* SiO₂(101) (α-cristobalite, single SiOH: 4.9 nm⁻²), O atom (in C4H10GaO3; bonded to O and C) of the adsorbed product of the step O-GaEt2* + O3 → O-GaEt(OOOEt)* (earlier: GaEt3 binds at O-H and loses Et as C2H6), coverage 0.61 × 10¹⁴ cm⁻²: HSE06 ΔSCF on r2SCAN+rVV10 geometries (remark: its lab check passed, but had no case like this; the product may have lower forms) O 1s BE (vs. E_vac of the adsorbate-free surface, one-point calibration to experiment) 538.79 eV, O 1s core-level shift with respect to the substrate line 0.84 eV